* Ba<sub>3</sub>AgS<sub>2</sub> (space group Cmcm): r2SCAN+rVV10 V/N 33.7 Å³ per atom
* KB<sub>5</sub>C (space group P4/nmm): r2SCAN V/N 10.0 Å³ per atom